Calculated properties

VSnSe3Te [C2/m], on the lattice of VPtSe3Te | r2SCAN+rVV10 | density of states N(E) averaged over approximately EF ± 0.4 eV 0.487 states/eV per atom | near-EF spin polarization 43.68 % | highest spin moment of any atom 1.708 μ_B